(111) face of bare platinum, ordered monolayer of the sulfonic acid C12H26O3S (R-SO3H → RSO3* + ½ H2, R = dodecyl), 5 × 10¹⁴ molecules/cm², 1 per cell; rev-vdW-DF2 (remark: not checked against measurements); work function of the surface without the monolayer 5.98 eV